WGeSi (Cm, #8), Bi incorporated on the Ge sublattice (BiGe) (next to 1 Ge, 4 Si and 5 W), Bi doping level: 16.7% by LAK → DOS within ~0.4 eV of EF 0.204 states/eV per atom
tantalum molybdenum nitride (TaMoN2) (P3, #143), neutral Ta vacancy (VTa) (6-fold site), 36 atoms per supercell by r2SCAN+SOC → DOS within ~0.4 eV of EF 0.359 states/eV per atom